DFT results

## Te5Se (space group P1)
DFT (LDA) results
mixing energy relative to Te and Se in the P3121 structure: 1.010 meV per atom